Simulation summary

According to PBE, Li4PbO4 (Cmcm) has a calculated energy band gap of 1.5 eV.
According to HSE06, Ag₄F₅Na (#87) has a calculated energy band gap of 1.8 eV.